{"formula": "Y4SnPS2", "sg": "P2/m", "xc": "r²SCAN", "remark": "metallic, and in good metals electrons carry most of the heat", "bulk over shear modulus": 1.56, "longitudinal sound speed [km/s]": 5.40, "transverse sound speed [km/s]": 3.17, "mean sound speed [km/s]": 3.52, "Debye temperature [K]": 363, "minimum lattice thermal conductivity [W/(m K)]": 0.79}
{"formula": "tetragonal CaLa6Y", "sg": "P4/mmm", "xc": "r²SCAN", "remark": "metallic, and in good metals electrons carry most of the heat", "bulk over shear modulus": 1.33, "longitudinal sound speed [km/s]": 3.06, "transverse sound speed [km/s]": 1.87, "mean sound speed [km/s]": 2.07, "Debye temperature [K]": 182, "minimum lattice thermal conductivity [W/(m K)]": 0.33}
{"formula": "Sr2Ag4InSn3", "sg": "P-4m2", "xc": "r²SCAN", "remark": "metallic, and in good metals electrons carry most of the heat", "bulk over shear modulus": 2.95, "longitudinal sound speed [km/s]": 3.42, "transverse sound speed [km/s]": 1.65, "mean sound speed [km/s]": 1.86, "Debye temperature [K]": 188, "minimum lattice thermal conductivity [W/(m K)]": 0.43}
{"formula": "Zr2Pt2GaSb", "sg": "I-42d", "xc": "r²SCAN", "bulk over shear modulus": 2.25, "longitudinal sound speed [km/s]": 4.78, "transverse sound speed [km/s]": 2.52, "mean sound speed [km/s]": 2.82, "Debye temperature [K]": 306, "minimum lattice thermal conductivity [W/(m K)]": 0.72}
{"formula": "triclinic HgGa2Se3S", "sg": "P1", "xc": "r2SCAN+rVV10", "bulk over shear modulus": 1.93, "longitudinal sound speed [km/s]": 3.50, "transverse sound speed [km/s]": 1.94, "mean sound speed [km/s]": 2.16, "Debye temperature [K]": 221, "minimum lattice thermal conductivity [W/(m K)]": 0.48}
{"formula": "monoclinic KMn(CN)3", "sg": "P2_1/c", "xc": "r²SCAN", "bulk over shear modulus": 2.14, "longitudinal sound speed [km/s]": 4.34, "transverse sound speed [km/s]": 2.33, "mean sound speed [km/s]": 2.60, "Debye temperature [K]": 309, "minimum lattice thermal conductivity [W/(m K)]": 0.80}
{"formula": "orthorhombic Ba2Au5Zn5", "sg": "Amm2", "xc": "r²SCAN", "remark": "metallic, and in good metals electrons carry most of the heat", "bulk over shear modulus": 3.15, "longitudinal sound speed [km/s]": 3.10, "transverse sound speed [km/s]": 1.46, "mean sound speed [km/s]": 1.65, "Debye temperature [K]": 177, "minimum lattice thermal conductivity [W/(m K)]": 0.44}
{"formula": "Sr3TiGe2O9", "sg": "P-3m1", "xc": "r²SCAN", "bulk over shear modulus": 1.49, "longitudinal sound speed [km/s]": 7.89, "transverse sound speed [km/s]": 4.70, "mean sound speed [km/s]": 5.20, "Debye temperature [K]": 690, "minimum lattice thermal conductivity [W/(m K)]": 1.9}
{"formula": "SrAg4Ga", "sg": "Cmmm", "xc": "r²SCAN", "remark": "metallic, and in good metals electrons carry most of the heat", "bulk over shear modulus": 2.60, "longitudinal sound speed [km/s]": 3.70, "transverse sound speed [km/s]": 1.87, "mean sound speed [km/s]": 2.09, "Debye temperature [K]": 226, "minimum lattice thermal conductivity [W/(m K)]": 0.54}
{"formula": "Sc5Ni", "sg": "C2/m", "xc": "r²SCAN", "remark": "metallic, and in good metals electrons carry most of the heat", "bulk over shear modulus": 1.77, "longitudinal sound speed [km/s]": 5.58, "transverse sound speed [km/s]": 3.17, "mean sound speed [km/s]": 3.52, "Debye temperature [K]": 375, "minimum lattice thermal conductivity [W/(m K)]": 0.85}
{"formula": "hexagonal SrPd4Al6", "sg": "P-6m2", "xc": "r²SCAN", "remark": "metallic, and in good metals electrons carry most of the heat", "bulk over shear modulus": 2.35, "longitudinal sound speed [km/s]": 5.51, "transverse sound speed [km/s]": 2.87, "mean sound speed [km/s]": 3.21, "Debye temperature [K]": 371, "minimum lattice thermal conductivity [W/(m K)]": 0.94}
{"formula": "FeB-type YPt", "sg": "Pnma", "xc": "r²SCAN", "remark": "metallic, and in good metals electrons carry most of the heat", "bulk over shear modulus": 3.18, "longitudinal sound speed [km/s]": 3.84, "transverse sound speed [km/s]": 1.81, "mean sound speed [km/s]": 2.03, "Debye temperature [K]": 216, "minimum lattice thermal conductivity [W/(m K)]": 0.53}